Simulation summary

Q: What does r2SCAN give for MgMn2Se2S [P3m1]?
A: The largest atomic moment is 4.25 μB, the magnetisation is 0.00 T and the lead of parallel spins over the best other order is -130 meV per magnetic atom.

Q: What does r2SCAN give for CaAg4Sb2 [R-3m]?
A: The shear modulus is 15 GPa and the Young's modulus is 41 GPa.

Task: estimate the r2SCAN result for AlWO4 [C2/m].
Answer: bulk modulus 266 GPa

Task: estimate the r2SCAN+rVV10 result for Tb2OBr3 [C2/m] (remark: 4f moments left out).
Answer: net moment of a free layer 0 μB per nm²

Task: estimate the r2SCAN result for LaLuSc2O6 [Pmc21].
Answer: shear modulus 84 GPa and Young's modulus 216 GPa

Task: estimate the r2SCAN result for MgSn3Sb3As [P4mm].
Answer: volume 28.6 Å³ per atom

Task: estimate the r2SCAN result for Na2AuP [Cmcm] (temperature: 300).
Answer: lattice thermal conductivity in its best direction at 300 K by the Boltzmann equation in r2SCAN 1.46 W/(m K), mean lattice thermal conductivity with one isotope of each element at 300 K by the Boltzmann equation in r2SCAN 1.37 W/(m K), share of the heat-carrying phonons' scattering that is by four-phonon collisions at 300 K by the Boltzmann equation in r2SCAN 18.2 %, free path beyond which half of the heat is carried at 300 K by the Boltzmann equation in r2SCAN 5.7 nm, lattice thermal conductivity along a at 300 K by the Boltzmann equation in r2SCAN 1.41 W/(m K) and lattice thermal conductivity along b at 300 K by the Boltzmann equation in r2SCAN 1.23 W/(m K)

Task: estimate the r2SCAN+rVV10 result for ZrPt3 [R-3m].
Answer: density 17.43 g/cm³, energy above competing phases 6 meV/atom, cohesive energy 7.20 eV/atom and states at Fermi level 0.193 per eV per atom

Q: What does an optimally tuned hybrid (PBE-based, with a spin-orbit correction) give for Hf2Ru3Sb2 [R3m]?
A: The calculated excess of the least direct gap over the band gap, by the optimally tuned hybrid is 0.02 eV.

Task: estimate the r2SCAN+U result for FeAlV2O8 [P-1].
Answer: formation energy -2.40 eV per atom

Task: estimate the HSE06 result for ZnAl2SiN4 [Pmn21].
Answer: calculated band gap 5.19 eV

Task: estimate the phonons alone in PBEsol, at 300 K result for MgIr2Sn2 [Pmmn].
Answer: mean free path of electrons at 300 K 8.1 nm

Task: estimate the r2SCAN+rVV10 result for NaW2SbO8 [P1].
Answer: magnetic moment 0.00 μB per atom

Task: estimate the r2SCAN result for LiTaCo2 [Fm-3m].
Answer: magnetic moment 0.00 μB per atom

Task: estimate the r2SCAN result for Cs6CdTl6Pb6 [R-3].
Answer: bulk modulus 14 GPa

Q: What does r2SCAN give for Ge2AsO6 [P42/mnm]?
A: The width of the clear window above the lowest plasmon is 1.22 eV, the width of the hyperbolic range of photon energy is 0.56 eV, the chroma C* is 17, the lightness L* is 39, the redness a* is 1 and the yellowness b* is -17.